First-principles data

1. FeCo2NiN in P4/mmm: rVV10 mean atomic volume 10.7 Å³/atom
2. Cu3AuI4 in P-43m: DFT (r2SCAN) hole conductivity effective mass (directional harmonic mean) 0.409 m_e, mixing enthalpy with respect to F-43m CuI and F-43m AuI 5.762 meV atom⁻¹
3. ordered Hg0.25Zn0.75Se0.75Te0.25 in Pmm2: HISS calculated E_g 1.69 eV
4. Cu2Ga3 in P-3m1: hybrid DFT (HSE06) (remark: without LO-TO splitting) ω_max(Γ) 223 cm⁻¹